compound, symmetry, case, functional, remark, result
ThPd2Si2, I4/mmm, "+2.4% biaxial strain in the (001) plane, other dimensions held", PBEsol, -, electronic density of states near the Fermi level (within about 0.2 eV) 0.454 states/eV per atom; strain-induced change in total energy 19.89 meV atom⁻¹; avg. in-plane stress (+ = tension) 7.109 GPa
WReS4, -, "sheet, +0.5% biaxial strain in its plane", PBE, -, electronic density of states near the Fermi level (within about 0.2 eV) 0.544 states/eV per atom; strain-induced change in total energy 0.413 meV atom⁻¹; mean normal membrane stress (tension positive) 0.487 N/m
tetragonal AgO, P4₂/mmc, -, LDA, -, electronic density of states near the Fermi level (within about 0.2 eV) 0.444 states/eV per atom; mean magnitude of the group velocity on the Fermi surface 3.597 10⁵ m/s
tetragonal VAlAs₂Br₂, I4̄m2, +2% biaxial strain in the (001) plane, r2SCAN, doubtful, electronic density of states near the Fermi level (within about 0.2 eV) 1.046 states/eV per atom
trigonal AlIn₂Sb₃, P3̄m1, -, SCAN, -, electronic density of states near the Fermi level (within about 0.2 eV) 0.569 states/eV per atom
orthorhombic NiPdCoMn, Pmmm, -3% biaxial strain in the (100) plane, LDA, -, electronic density of states near the Fermi level (within about 0.2 eV) 1.487 states/eV per atom; mean magnitude of the group velocity on the Fermi surface 2.148 10⁵ m/s; degree of spin polarisation around EF -6.28 %; maximum local spin moment 3.013 Bohr magnetons
CuMnSSe, -, 2D sheet, LDA, not the ground state, electronic density of states near the Fermi level (within about 0.2 eV) 0.535 states/eV per atom; degree of spin polarisation around EF 99.57 %; maximum local spin moment 3.888 Bohr magnetons
TaMoSe4, P-6m2, "+3% biaxial strain in the (0001) plane, other dimensions held", PBE+D3(BJ), -, electronic density of states near the Fermi level (within about 0.2 eV) 0.437 states/eV per atom; strain-induced change in total energy 23.91 meV atom⁻¹; avg. in-plane stress (+ = tension) 5.986 GPa